Simulation summary

Q: What does GGA-PBEsol give for W5Mn3 intermetallic (space group I4/mmm) (on the lattice of Fe5Mn3)?
A: The density of states within about 0.2 eV of the Fermi level is 0.826 states/eV per atom, the shear modulus (Hill average) is 229.3 GPa, the Young's modulus (Hill average) is 627.4 GPa, the elastic constant C11 is 1124 GPa, the elastic constant C12 is 585.5 GPa and the elastic constant C13 is 665.2 GPa.

Task: estimate the r2SCAN meta-GGA result for LaCoPb intermetallic (space group P4/nmm).
Answer: density of states within about 0.2 eV of the Fermi level 0.402 states/eV per atom, spin polarisation near the Fermi level -27.14 % and largest spin moment on one atom 1.857 μB

Task: estimate the MGGAC result for orthorhombic CrB.
Answer: density of states within about 0.2 eV of the Fermi level 0.607 states/eV per atom and mean Fermi velocity 3.565 10⁵ m/s

Q: What does r2SCAN meta-GGA give for Ti2Mn2VNiAl2 (space group P-4m2)?
A: The density of states within about 0.2 eV of the Fermi level is 0.575 states/eV per atom, the spin polarisation near the Fermi level is 9.51 % and the largest spin moment on one atom is 3.366 μB.